DFT results

Sn2MgGeO4 (space group Pm, No. 6) was studied in r²SCAN (remark: doubtful: it includes the strain energy of another functional's geometry), where its energy relative to the composition-weighted average of MgSn3O4 and MgGe3O4 in their Amm2 forms equals 8.951 meV per atom.